Computed values

compound, case, method, remark, result
clean W(110) surface, "C atom (in C5H15N2Si; bonded to 3 H and Si, and to W of the surface) of reacted SiMe2(NMe2)2 (split into C5H15N2Si (on W) and CH3 (on W)), surface concentration Γ = 0.88 nm⁻²", PBEsol ΔSCF on r2SCAN+rVV10 geometries, "its lab check passed, but had no case like this; other products may be lower", Fermi-referenced C 1s XPS binding energy calibrated to a single measured peak 284.04 eV
clean Ru(0001) surface, "C atom (in CH3Al; bonded to 3 H and Al) of reacted AlMe2Cl (split into CH3Al (on Ru), CH3 (on Ru) and Cl (on Ru)), surface concentration Γ = 0.99 nm⁻²", PBEsol ΔSCF on r2SCAN+rVV10 geometries, "its lab check passed, but had no case like this; other products may be lower", Fermi-referenced C 1s XPS binding energy calibrated to a single measured peak 283.51 eV
gaseous tetrakis(tert-butoxo)hafnium (Hf(OtBu)4), "C atom (bonded to O and 3 C; one of 4 alike), molecule in vacuo", HSE06 ΔSCF on r2SCAN+rVV10 geometries, "its lab check passed, but lacked some of these elements", "C 1s ionization potential (IP, relative to vacuum, aligned to one experimental line) 291.85 eV; XPS chemical shift of C 1s vs. C bonded to 4 H in CH4(g) 1.01 eV"
"bare Si(100), with buckled dimers (p(2×2))", "C atom (in C2H5; bonded to 2 H and C, and to Si of the surface) of reacted GaEt3 (split into C4H10Ga (on Si) and C2H5 (on Si)), coverage 0.85 per nm²", PBEsol ΔSCF on r2SCAN+rVV10 geometries, "its lab check passed, but had no case like this; other products may be lower", "C 1s core-level binding energy (CLBE, from the surface's pre-adsorption vacuum level, aligned to one measured peak) 289.22 eV"
pristine RuAl (110) facet, "C atom (in C4H4S; bonded to H and C, and to Al and 2 Ru of the surface) of reacted thiophene (rearranged), surface concentration Γ = 1.00 nm⁻²", r2SCAN ΔSCF on r2SCAN+rVV10 geometries, "its lab check passed, but had no case like this; other products may be lower", Fermi-referenced C 1s XPS binding energy calibrated to a single measured peak 283.59 eV
α-cristobalite SiO2(101) surface with 2.4 OSi(CH3)3 and 2.4 OH groups per nm², "surface C atom (bonded to 3 H, and to F of the adsorbate; 0.9 Å below the adsorbate-free surface's top heavy atom) beside reacted XeF2 (split into Xe (with no bond to the surface), F (on Si) and CH3F (with CH3 from the slab, with no bond to the surface)), surface concentration Γ = 0.61 nm⁻²", r2SCAN ΔSCF on r2SCAN+rVV10 geometries, "its lab check passed, but had no case like this; one of several forms of this termination; other products may be lower", "C 1s core-level binding energy (CLBE, from the surface's pre-adsorption vacuum level, aligned to one measured peak) 292.08 eV"
pristine (010) facet of Pnma NiSi (smallest lattice constant b), "C atom (bonded to 3 H and Pt; C-Pt 2.05 Å; one of 2 alike) of intact adsorbed Pt(MeCp)Me3, surface concentration Γ = 0.89 nm⁻²", PBEsol ΔSCF on r2SCAN+rVV10 geometries, "its lab check passed, but had no case like this; the thin slab distorts; the surface is metastable, as it has a lower form; partly dissociated, with a bond stretched by over 18%; at best metastable, as a reacted form is lower", Fermi-referenced C 1s XPS binding energy calibrated to a single measured peak 283.95 eV
non-crystalline Si3N4 functionalized with NH2 at 4.3 groups/nm² and NH at 4.3 groups/nm², "C atom (bonded to 2 H, N and C) of intact adsorbed BuNH2, surface concentration Γ = 0.86 nm⁻²", HSE06 ΔSCF on r2SCAN+rVV10 geometries, "its lab check passed, but had no case like this; one small patch, and a learned potential made the glass; the surface is metastable, as it has a lower form; a bond of the surface opens", "C 1s core-level binding energy (CLBE, from the surface's pre-adsorption vacuum level, aligned to one measured peak) 291.10 eV"